Calculated properties

LuAl3O6 (C2/c) by r2SCAN -> ρ 5.58 g/cm³, E_compound − E_competing phases 48 meV per atom, energy of cohesion 6.64 eV/atom
Fe2VO5 (Cc) by r2SCAN+U -> calculated smallest direct band-gap energy E_g,dir 1.35 eV